Calculated properties

formula & space group & theory & result \\
\hline
tetragonal PdTeI & P4_2/mmc & r²SCAN+rVV10 & bulk modulus K 32 GPa \\
monoclinic Cu2HgGeSe3S & Cm & HSE & calculated bandgap energy 0.62 eV \\